Co4AlIn2Ge (Pmmm), +4.5% biaxial strain in the (001) plane; DFT-PBEsol; net magnetic moment 0.24 μB/atom